Formula & Symmetry & Case & Theory & Remark & net magnetization [μ_B/atom] \\
\hline
CrAlO$_2$Cl$_2$ & Pmm2 & ε_[010] = -1.5%, uniaxial & SCAN & - & 0.50 \\
MnO2 & Pa-3 & spins ferromagnetic & rSCAN & - & 1.00 \\
Mn$_4$GaAlB$_4$ & C2/m & +0.5% biaxial strain parallel to (010) & DFT (PBEsol) & - & 0.18 \\
In$_2$CrMnO$_6$ & P2$_1$/c & - & PBE+U & - & 0.70 \\
CoNiO$_4$ & - & two-dimensional structure, uniaxial Δa/a$_0$ = -2%, with a the shortest lattice vector & hybrid DFT (HSE06) & - & 0.17 \\
CaTi$_2$Mn$_2$O$_9$ & Pmmn & - & DFT (r2SCAN) & - & 0.43 \\
MnGaSe$_2$Br & P2/m & - & MS2 & not the ground state & 1.00 \\
LiNi$_5$O$_5$F & P4/mmm & - & DFT (r2SCAN) & - & 0.00 \\
FeNbSe$_4$ & P$\bar{6}$m2 & - & DFT (r2SCAN) & - & 0.45 \\
MnNiCl$_2$Br$_2$ & C2/m & - & LDA (VWN)+U & - & 1.17 \\
LaPrCl$_6$ & P$\bar{6}$ & +0.8% biaxial strain parallel to (0001) & DFT (PBEsol) & - & 0.25 \\
Co$_3$Ni$_2$Ag & P$\bar{3}$m1 & lattice parameters set to Co$_3$Ni$_2$Cu values & DFT (PBE) & - & 1.02 \\
CoAl & R-3m & +0.5% biaxial strain in the (0001) plane & DFT (PBE) & - & 0.67 \\
Fe2Co3Au3 & Pmmm & - & DFT (PBEsol) & - & 1.38 \\
Cs$_2$MoZnF$_6$ & Fm$\bar{3}$m & - & hybrid DFT (HSE06) & - & 0.20 \\
Al$_2$Mn & Fm$\bar{3}$m & - & WC & - & 0.88 \\
BaMn$_2$SnO$_6$ & P4/mmm & under 6 GPa pressure & DFT (r2SCAN) & - & 0.60 \\
LiCr2InF8 & I422 & spins ferromagnetic & DFT (PBE) & - & 0.67 \\
MnFeNi$_2$ & Pmmm & +1% biaxial strain parallel to (100) & DFT (PBE) & - & 1.88 \\
Ti$_3$VO$_8$ & P$\bar{4}$m2 & ε_[001] = -1.6%, uniaxial & DFT (PBE) & - & 0.08 \\
Ca4VCr2O10 & Cm & - & DFT (r2SCAN) & - & 0.29 \\
Ti$_3$Fe$_4$Al$_4$ & Immm & - & DFT (PBE) & - & 0.01 \\
CrNi$_3$Tl$_2$Se$_4$ & P$\bar{4}$m2 & ε_[001] = -1%, uniaxial & DFT (PBE) & - & 0.23 \\
NiO$_8$ICl & R3 & - & rVV10 & - & 0.18 \\